Computed values

At the DFT-LDA level, a sheet of TaWS4 (-1.5% biaxial strain in its plane) shows a work function φ of 6.12 eV.
According to DFT (PBEsol), a sheet of CuO has a work function φ of 4.99 eV.
At the PBE+D3 level, a sheet of ZnIn2Te4 (remark: doubtful) shows a work function φ of 5.74 eV.
According to DFT (PBE), a 2D form of molybdenum rhenium sulfide MoReS<sub>4</sub> has a work function φ of 4.46 eV.
According to PBE+D3(BJ), a 2D form of Si has a work function φ of 4.59 eV.
At the DFT (PBE) level, a 2D form of HfSTe (at the lattice parameters of MoSTe) (remark: doubtful) shows a work function φ of 5.15 eV.
At the DFT (PBE) level, a 2D form of palladium tantalum niobium sulfide PdTaNbS<sub>6</sub> shows a work function φ of 5.54 eV.
According to DFT (PBE), a 2D form of titanium molybdenum sulfide TiMoS<sub>4</sub> has a work function φ of 6.22 eV.
At the DFT (PBEsol) level, a 2D form of FeSbSe<sub>4</sub> (remark: not the ground state) shows a work function φ of 5.10 eV.
At the DFT-LDA level, a 2D form of iron sulfide FeS shows a work function φ of 5.05 eV.
According to DFT (PBE), a sheet of BiTaSe4 (-1% uniaxial strain in its plane, at right angles to a shortest lattice vector) has a work function φ of 5.51 eV.
At the DFT (PBEsol) level, a 2D form of CoMnSSe (remark: doubtful) shows a work function φ of 4.47 eV.
According to DFT (PBE), a 2D form of nickel selenide NiSe (ε<sub>biax</sub> = +1% in plane) has a work function φ of 4.57 eV.
At the DFT-LDA level, a 2D form of SeTeZr shows a work function φ of 5.12 eV.
At the DFT (PBEsol) level, a sheet of HfVSe4 (+1% biaxial strain in its plane) shows a work function φ of 5.41 eV.
At the WC level, a 2D form of molybdenum telluride MoTe<sub>2</sub> shows a work function φ of 4.58 eV.
According to DFT (PBEsol), a 2D form of hafnium zirconium selenide HfZrSe<sub>10</sub> (ε<sub>biax</sub> = -0.5% in plane) has a work function φ of 4.95 eV.
According to DFT (PBE), a 2D form of tin rhenium sulfide SnReS<sub>4</sub> has a work function φ of 5.53 eV.
At the DFT (PBE) level, a 2D form of rhodium oxide RhO<sub>2</sub> (ε<sub>biax</sub> = -1% in plane) shows a work function φ of 6.95 eV.
According to rSCAN, a sheet of PdBr2 (on the lattice of NiBr2) has a work function φ of 5.43 eV.
According to RPBE, a 2D form of hafnium zirconium titanium selenide HfZrTiSe<sub>6</sub> (ε<sub>biax</sub> = -0.75% in plane) has a work function φ of 5.20 eV.
According to DFT (PBE), a 2D form of ReSSe has a work function φ of 4.26 eV.
At the DFT-LDA level, a sheet of YCI (+2.25% uniaxial strain along a shortest lattice vector, other dimensions held) shows a work function φ of 4.68 eV.
According to DFT (PBE), a sheet of VAsBr (remark: doubtful) has a work function φ of 4.65 eV.
According to RPBE, a 2D form of Re<sub>2</sub>SSe<sub>3</sub> (remark: doubtful) has a work function φ of 3.98 eV.
At the DFT (r2SCAN) level, a sheet of TaWSe4 (+1.2% uniaxial strain along a shortest lattice vector) shows a work function φ of 5.45 eV.
According to DFT (r2SCAN), a 2D form of MoS<sub>2</sub>Se<sub>2</sub>Sn has a work function φ of 6.00 eV.
According to DFT (PBE), a 2D form of molybdenum zirconium sulfide MoZrS<sub>4</sub> has a work function φ of 6.11 eV.
At the DFT (PBEsol) level, a two-dimensional crystal of WReS<sub>2</sub>Se<sub>2</sub> (remark: doubtful) shows a work function φ of 4.54 eV.
At the DFT (PBE) level, a 2D form of SeTe<sub>3</sub>Zr<sub>2</sub> shows a work function φ of 4.90 eV.
At the WC level, a 2D form of lanthanum yttrium telluride LaYTe<sub>6</sub> (ε<sub>biax</sub> = +0.75% in plane) shows a work function φ of 5.25 eV.
At the r²SCAN+rVV10 level, a sheet of Zr2Sn2SSe7 shows a work function φ of 6.04 eV.